- underdense amorphous InGaZnO4 of density 5.24 g/cm³, O atom (neighbours Zn at 1.90 Å (which has 4 O), In at 2.04 Å (4 O), In at 2.15 Å (5 O); 2.36 Å from the defect) at an O vacancy with one H 4.1 Å away (charge 0; as H on metal; the missing O was bonded to 2 In and 1 Zn; the metals nearest to the vacant site are In at 1.8 Å, In at 1.9 Å, Zn at 2.2 Å, Zn at 2.5 Å and In at 3.5 Å): HSE06 on r2SCAN geometries (remark: not checked against measurements; a learned potential made the glass; this form is never the stable one in HSE06) ¹⁷O Fermi contact term -40.1 MHz, ¹⁷O hyperfine coupling Axx (smallest-magnitude principal value) -23.6 MHz, ¹⁷O hyperfine coupling Ayy (intermediate-magnitude principal value) -23.9 MHz, principal ¹⁷O hyperfine coupling constant of largest magnitude -72.9 MHz
- a-Ga-Zn-O (cation ratio Ga:Zn = 1:1), O atom (neighbours Ga at 1.84 Å (which has 3 O), Ga at 1.84 Å (4 O), Ga at 1.92 Å (5 O); 3.07 Å from the defect) at an O vacancy (charge +1; the missing O was bonded to 2 Ga and 1 Zn; nearest metals Ga at 1.6 Å, Ga at 2.0 Å, Zn at 2.4 Å, Zn at 3.1 Å and Zn at 3.2 Å): r²SCAN (remark: not checked against measurements; a learned potential made the glass; this form is never the stable one in HSE06) ¹⁷O Fermi contact term -45.8 MHz, ¹⁷O hyperfine coupling Axx (smallest-magnitude principal value) -33.2 MHz, ¹⁷O hyperfine coupling Ayy (intermediate-magnitude principal value) -33.9 MHz, principal ¹⁷O hyperfine coupling constant of largest magnitude -70.3 MHz
- a-Ga-Zn-O (cation ratio Ga:Zn = 2:1), O atom (neighbours Ga at 1.83 Å (which has 4 O), Ga at 1.86 Å (3 O), Zn at 2.09 Å (5 O); 3.73 Å from the defect) at an O vacancy holding one H (charge 0; as H on metal; the missing O was bonded to 2 Ga and 1 Zn; nearest metals Ga at 1.8 Å, Ga at 2.0 Å, Zn at 2.4 Å, Ga at 3.6 Å and Ga at 3.6 Å): LAK on r2SCAN geometries (remark: not checked against measurements; a learned potential made the glass; it may ionize in a larger cell; this form is never the stable one in HSE06) ¹⁷O Fermi contact term -83.0 MHz, ¹⁷O hyperfine coupling Axx (smallest-magnitude principal value) -71.0 MHz, ¹⁷O hyperfine coupling Ayy (intermediate-magnitude principal value) -72.0 MHz, principal ¹⁷O hyperfine coupling constant of largest magnitude -106 MHz